Simulation summary

When Ge vacancy in MgGeN2 (I-42d) is calculated with r²SCAN with HSE06 band edges, the transition level ε(+1/0) measured from the VBM is 2.24 eV, the transition level ε(+1/0) measured down from the CBM is 1.72 eV, the transition level ε(0/-1) measured from the VBM is 2.61 eV, the transition level ε(0/-1) measured down from the CBM is 1.35 eV, the transition level ε(-3/-4) measured from the VBM is 3.85 eV and the transition level ε(-3/-4) measured down from the CBM is 0.11 eV.

We ran HSE06 on interstitial H in Cu2SiTe3 (Cc) and found that its transition level ε(0/-1) measured from the VBM is 0.03 eV and its transition level ε(0/-1) measured down from the CBM is 0.84 eV.

We ran r²SCAN with HSE06 band edges on a S_{As} center in ZnAs2 (P4_32_12, #96) (site 8b at 0.0 0.98 0.87) and found that its transition level ε(+1/0) measured from the VBM is 1.08 eV, its transition level ε(+1/0) measured down from the CBM is 0.65 eV, its transition level ε(0/-1) measured from the VBM is 1.36 eV and its transition level ε(0/-1) measured down from the CBM is 0.37 eV.

We ran HSE06 on a Ho_{i} center in HoCuS2 (Pnma, #62) (remark: 4f levels left out) and found that its transition level ε(+3/+2) measured from the VBM is 1.59 eV, its transition level ε(+3/+2) measured down from the CBM is 1.04 eV, its transition level ε(+2/+1) measured from the VBM is 2.01 eV and its transition level ε(+2/+1) measured down from the CBM is 0.62 eV.

When a Cr_{Y} center in hexagonal Y2O2S (P-3m1, #164) is calculated with r²SCAN with HSE06 band edges, the transition level ε(+2/+1) measured from the VBM is 0.07 eV, the transition level ε(+2/+1) measured down from the CBM is 4.07 eV, the transition level ε(+1/0) measured from the VBM is 1.50 eV, the transition level ε(+1/0) measured down from the CBM is 2.64 eV, the transition level ε(0/-1) measured from the VBM is 1.97 eV and the transition level ε(0/-1) measured down from the CBM is 2.17 eV.

We ran r²SCAN with HSE06 band edges on a Sb_{Te} center in Bi2TeO6 (P2_1/c, #14) and found that its transition level ε(0/-1) measured from the VBM is 1.20 eV and its transition level ε(0/-1) measured down from the CBM is 3.72 eV.

When the (Hf_{Si} + Cu_{i}) complex in low quartz (SiO2) is calculated with HSE06 (remark: the host may rearrange around Hf_Si–Cu_i(-1)), the transition level ε(+1/-1) measured from the VBM is 5.51 eV and the transition level ε(+1/-1) measured down from the CBM is 2.27 eV.

We ran HSE06 on a Ni_{Mg} center in ordered MgBr0.5Cl1.5 (R-3m, #166) (site 9e at 0.5 0 0) and found that its transition level ε(+1/0) measured from the VBM is 0.28 eV, its transition level ε(+1/0) measured down from the CBM is 6.24 eV, its transition level ε(0/-1) measured from the VBM is 4.49 eV and its transition level ε(0/-1) measured down from the CBM is 2.03 eV.

We ran r²SCAN with HSE06 band edges on Ir vacancy in IrAs3 (Im-3) (remark: further charges may be stable) and found that its transition level ε(-2/-3) measured from the VBM is 0.17 eV and its transition level ε(-2/-3) measured down from the CBM is 0.58 eV.

When a H_{i} center in yavapaiite-type BaGe(PO4)2 is calculated with r²SCAN with HSE06 band edges, the transition level ε(+1/-1) measured from the VBM is 4.58 eV and the transition level ε(+1/-1) measured down from the CBM is 1.96 eV.

When interstitial H in MgGa4O7 (C2/c) is calculated with HSE06, the transition level ε(+1/-1) measured from the VBM is 4.36 eV and the transition level ε(+1/-1) measured down from the CBM is 0.14 eV.

When a N_{O} center in orthorhombic Ba2SiO4 (site 4c at 0.49 0.25 0.58) is calculated with HSE06, the transition level ε(+2/+1) measured from the VBM is 1.58 eV, the transition level ε(+2/+1) measured down from the CBM is 4.85 eV, the transition level ε(+1/0) measured from the VBM is 1.91 eV, the transition level ε(+1/0) measured down from the CBM is 4.52 eV, the transition level ε(0/-1) measured from the VBM is 2.70 eV and the transition level ε(0/-1) measured down from the CBM is 3.73 eV.

We ran HSE06 on a Rb_{i} center in RbIn5S8 (C2/m, #12) and found that its transition level ε(+1/0) measured from the VBM is 2.33 eV and its transition level ε(+1/0) measured down from the CBM is 0.00 eV.

We ran HSE06 on an Y_{Li} center in KLiYF5 (P2_1/c, #14) and found that its transition level ε(+2/+1) measured from the VBM is 7.37 eV, its transition level ε(+2/+1) measured down from the CBM is 2.19 eV, its transition level ε(+1/0) measured from the VBM is 7.97 eV, its transition level ε(+1/0) measured down from the CBM is 1.59 eV, its transition level ε(0/-1) measured from the VBM is 8.91 eV and its transition level ε(0/-1) measured down from the CBM is 0.66 eV.

When a Ba_{Rb} center in RbNaS (P4/nmm, #129) is calculated with HSE06 (remark: further charges may be stable), the transition level ε(+1/0) measured from the VBM is 3.39 eV and the transition level ε(+1/0) measured down from the CBM is 0.08 eV.

We ran HSE06 on a Cl_{O} center in Y4Ga2O9 (P2_1/c, #14) (site 4e at 0.19 0.01 0.61) and found that its transition level ε(+1/-1) measured from the VBM is 4.34 eV and its transition level ε(+1/-1) measured down from the CBM is 1.00 eV.